Computed values

PET-MAD-S 1.6 (machine-learned potential) run on LuNb4Sc3Si4 in I4mm finished: highest Γ-point phonon frequency of the simulation cell = 317.8 1/cm
SevenNet-0 (machine-learned potential) run on CrHf2N5TiW in Imm2 finished: highest Γ-point phonon frequency of the simulation cell = 511.0 1/cm
PET-MAD-S 1.6 (machine-learned potential) run on Zr4Pd3PtSnGeSi2 in Cm finished: highest Γ-point phonon frequency of the simulation cell = 297.3 1/cm, Zr4Pt4SnGeSi2–Zr4Pd4SnGeSi2 mixing energy (Pm endmembers as reference) = 5.164 meV atom⁻¹
hybrid DFT (HSE06) run on GaRu3 in P63/mmc finished: highest Γ-point phonon frequency of the simulation cell = 256.6 1/cm
PET-MAD-S 1.6 (machine-learned potential) run on Ag2Cr3O16Sc2W in P-4m2 finished: highest Γ-point phonon frequency of the simulation cell = 976.0 1/cm, ScAgCr2O8–ScAgW2O8 mixing energy (I-4m2 endmembers as reference) = -14.41 meV atom⁻¹
PET-OMat-S (machine-learned potential) run on Ga2InN6Sc2Y in Amm2 finished: highest Γ-point phonon frequency of the simulation cell = 709.2 1/cm
PET-OMat-S (machine-learned potential) run on Na2MoWIn4F12 in I4/mmm finished: highest Γ-point phonon frequency of the simulation cell = 533.0 1/cm
MACE-MPA-0 (machine-learned potential) run on AgCl2I2LiTl2 in Pmm2 finished: highest Γ-point phonon frequency of the simulation cell = 218.7 1/cm